Computed values

amorphous In-Ga oxide (In:Ga = 1:1), H atom (neighbours Ga at 1.54 Å (which has 3 O); nearest O at 2.29 and 2.57 Å) at an O vacancy with one H 3.7 Å away (charge -1; as H on metal; the missing O was bonded to 1 In and 2 Ga; the metals nearest to the vacant site are In at 1.5 Å, In at 2.0 Å, In at 2.4 Å, In at 3.3 Å and Ga at 3.3 Å)
functional: LAK on r2SCAN geometries
remark: such values missed their lab check, which had only other elements; a learned potential made the glass; it may ionize in a larger cell; metals trap two of the electrons, and in HSE06 such forms are almost never as stable as charge +1
C_Q (e²qQ/h) of ²H: 0.080 MHz
quadrupolar asymmetry parameter ηQ: 0.09

a-InGaZnO (In:Ga:Zn = 2:1:3), H atom (neighbours In at 1.80 Å (which has 4 O), In at 2.27 Å (5 O); nearest O at 2.39 and 2.64 Å) at an O vacancy holding one H (charge -1; as H on metal; the missing O was bonded to 3 In and 1 Zn; nearest metals In at 2.0 Å, Zn at 2.4 Å, In at 2.4 Å, In at 2.5 Å and Zn at 2.9 Å)
functional: DFT-r2SCAN
remark: such values missed their lab check, which had only other elements; a learned potential made the glass; metals trap two of the electrons, and in HSE06 such forms are almost never as stable as charge +1; includes a lasting rearrangement of the glass
C_Q (e²qQ/h) of ²H: 0.047 MHz
quadrupolar asymmetry parameter ηQ: 0.23

a-In-Zn-O (cation ratio In:Zn = 2:1), H atom (neighbours In at 1.97 Å (which has 5 O), In at 2.07 Å (4 O), In at 2.24 Å (3 O); nearest O at 2.53 and 2.64 Å) at an O vacancy holding one H (charge -1; as H on metal; the missing O was bonded to 3 In; nearest metals In at 1.7 Å, In at 2.3 Å, In at 2.5 Å, In at 3.0 Å and In at 3.0 Å)
functional: DFT-r2SCAN
remark: such values missed their lab check, which had only other elements; a learned potential made the glass; the structure isn't a minimum in HSE06; it may ionize in a larger cell; metals trap two of the electrons, and in HSE06 such forms are almost never as stable as charge +1; the sign means little, as η is near 1
C_Q (e²qQ/h) of ²H: 0.026 MHz
quadrupolar asymmetry parameter ηQ: 0.95

a-In-Ga-O (cation ratio In:Ga = 1:2), H atom (of a hydroxyl; nearest O at 0.971 and 2.10 Å; its O has Ga at 2.03 Å (which has 5 O), Ga at 2.03 Å (5 O), In at 2.15 Å (6 O); H at 2.13 Å) at an O vacancy holding two H (charge +2; as one H on metal and a hydroxyl; the missing O was bonded to 2 In and 1 Ga; nearest metals Ga at 1.9 Å, In at 2.7 Å, Ga at 3.0 Å, Ga at 3.2 Å and In at 3.4 Å)
functional: HSE06 on r2SCAN geometries
remark: such values missed their lab check, which had only other elements; a learned potential made the glass
C_Q (e²qQ/h) of ²H: 0.278 MHz
quadrupolar asymmetry parameter ηQ: 0.07